Computed values

When gaseous GaCl2I (name: dichloroiodogallium) is calculated with ωB97M-V//ωB97X-D3(BJ), the Ga 4s character of the excess-electron orbital in the relaxed anion is 34 %, the Cl 3p character of the excess-electron orbital in the relaxed anion is 21 %, the Ga 4p character of the excess-electron orbital in the relaxed anion is 20 %, the I 5p character of the excess-electron orbital in the relaxed anion is 18 %, the fraction of the relaxed anion's excess-electron orbital outside the occupied free-atom shells is 7 % and the RMS radius of the excess-electron orbital in the relaxed anion is 2.2 angstrom. When gaseous GaCl2(OMe) (name: dichloro(methoxo)gallium) is calculated with ωB97M-V//ωB97X-D3(BJ), the Ga 4s character of the excess-electron orbital in the relaxed anion is 34 %, the Ga 4p character of the excess-electron orbital in the relaxed anion is 27 %, the Cl 3p character of the excess-electron orbital in the relaxed anion is 23 %, the O 2p character of the excess-electron orbital in the relaxed anion is 4 %, the fraction of the relaxed anion's excess-electron orbital outside the occupied free-atom shells is 7 % and the RMS radius of the excess-electron orbital in the relaxed anion is 2.0 angstrom. When gaseous GaF2I (name: difluoroiodogallium) is calculated with ωB97M-V//ωB97X-D3(BJ), the Ga 4s character of the excess-electron orbital in the relaxed anion is 39 %, the I 5p character of the excess-electron orbital in the relaxed anion is 21 %, the Ga 4p character of the excess-electron orbital in the relaxed anion is 20 %, the F 2p character of the excess-electron orbital in the relaxed anion is 12 %, the fraction of the relaxed anion's excess-electron orbital outside the occupied free-atom shells is 8 % and the RMS radius of the excess-electron orbital in the relaxed anion is 2.1 angstrom. When gaseous GaCl(OH) (name: chloro(hydroxo)gallium) is calculated with ωB97M-V//ωB97X-D3(BJ), the Ga 4s character of the excess-electron orbital in the relaxed anion is 46 %, the Cl 3p character of the excess-electron orbital in the relaxed anion is 18 %, the Ga 4p character of the excess-electron orbital in the relaxed anion is 17 %, the O 2p character of the excess-electron orbital in the relaxed anion is 12 %, the fraction of the relaxed anion's excess-electron orbital outside the occupied free-atom shells is 5 % and the RMS radius of the excess-electron orbital in the relaxed anion is 2.0 angstrom.